The Al_Ru + N_i defect complex in ruthenium (Ru) in P63/mmc (96-site supercell) was studied in RPBE on rescaled r2SCAN geometries (remark: not checked against measurements; the interaction reaches far, so further shells and periodic images may matter), where its binding energy E_b in the most energetically favorable arrangement identified (positive values indicate attraction) equals 0.350 eV.